Computed values

DFT-r2SCAN run on Al termination of θ-CuAl₂(100) at an adsorbate coverage of one F atom per simulation cell, surface termination: first layer 1.09 Å above second layer ((Al)), surface unit cell area 115 Å² (remark: the bare face reconstructs in this cell) finished: mean Al-F bond length between added atoms and substrate = 1.67 angstrom
DFT-r2SCAN run on fluorite AuAl2(110) with one adsorbed F atom per cell, 153 Å² surface cell (remark: the bare face reconstructs in this cell) finished: mean Al-F bond length between added atoms and substrate = 1.85 angstrom
DFT-r2SCAN run on single fluorine atom per cell adsorbed on the (110) face of fluorite-phase PtAl₂, 148 Å² surface supercell finished: mean Al-F bond length between added atoms and substrate = 1.85 angstrom
DFT-r2SCAN run on Al-terminated CsCl-type NiAl(100) with one adsorbed F atom per cell, 131 Å² surface cell finished: mean Al-F bond length between added atoms and substrate = 1.68 angstrom
DFT-r2SCAN run on P21/m AuAl(010) with one adsorbed F atom per cell, 160 Å² surface cell, cell with β = 92° finished: mean Al-F bond length between added atoms and substrate = 1.66 angstrom
DFT-r2SCAN run on fcc Al(100) with a single F adatom per supercell, 128 Å² surface supercell finished: mean Al-F bond length between added atoms and substrate = 1.86 angstrom